Simulation summary

Compound & System & Theory & Remark & Upward off-centering of the mobile cation from the layer center [Å] \\
\hline
CuInP2Se6 (monolayer, CuInP2S6-type) & at -4% biaxial strain, relaxed from a polar start, dipole pointing down & GGA-PBEsol & the same calculation in r2SCAN+rVV10 missed its lab check; it has no polar well & -0.002 \\